BaGe2Pt2 [I4/mmm, no. 139]
functional: r2SCAN
formation energy: -0.77 eV/atom

Pb2BiSbO6 [R3]
functional: r2SCAN
electronic permittivity by r2SCAN: 6.03

N3PSi [Pna2_1, no. 33]
functional: r2SCAN+rVV10
magnetic moment: 0.00 μB/atom

CeLa2O5 [Pbam, no. 55]
functional: r2SCAN
formation energy: -3.67 eV/atom

LuPtSi [Pnma, no. 62]
functional: r2SCAN
volume: 17.7 Å³/atom

C3NiTh2 [Immm, no. 71]
functional: r2SCAN
volume: 15.2 Å³/atom

CuNaSe [F-43m, no. 216]
functional: r2SCAN
formation energy: -0.54 eV/atom

H6KRbV2 [P-6m2, no. 187]
functional: r2SCAN+rVV10
theoretical least direct gap: 2.42 eV

TlLaSe2 [R-3m]
functional: HSE06
theoretical band gap: 1.69 eV

MoOCl3 [P42/mnm]
functional: r2SCAN+rVV10
volume: 21.5 Å³/atom

Mg4Pd5 [I4/mmm, no. 139]
functional: r2SCAN
formation energy: -0.66 eV/atom

Rb2Se2 [P-62m, no. 189]
functional: HSEsol
formation energy: -1.04 eV/atom

N15Na3Rb2 [P-1, no. 2]
functional: r2SCAN
theoretical band gap: 4.60 eV

LiNiO2 [P2/c, no. 13]
functional: r2SCAN
density: 4.87 g/cm³
energy above competing phases: 3 meV/atom
cohesive energy: 4.53 eV/atom
measured: LiNiO2 (layered, R-3m): density = 4.8 g/cm³ (theoretical (crystallographic) density)

F6TiV [P-31c, no. 163]
functional: PBE
formation energy: -3.11 eV/atom

FeLiN2Sr2 [P4_2/mnm, no. 136], compare: mixture
functional: PBE
volume in PBE: 18.32 Å³ per atom
formation energy in PBE: -0.487 eV per atom
largest moment on an atom in PBE: 2.25 μB